With TASK on r2SCAN geometries, we obtain for Ce-doped InGaZnO4 (R3m, 11.1% of Ga sites substituted, 1.4×10²¹ cm⁻³) (non-SOC calculation, crystal with distinct Ga and Zn layers, ordered array of charge-neutral dopants, undoped lattice constants from r2SCAN) (remark: not checked against measurements; dopant states pin the Fermi level, so the carrier count is an estimate) a mean energy of the minority-spin Ce f level in the conduction band (above the valence band edge) of 4.67 eV, a bottom of the minority-spin Ce f level in the conduction band (above the valence band edge) of 4.34 eV, a top of the minority-spin Ce f level in the conduction band (above the valence band edge) of 5.47 eV, a filling of the minority-spin Ce f level in the conduction band of 0.0 % and a share on Ce of the minority-spin Ce f level in the conduction band of 89 %.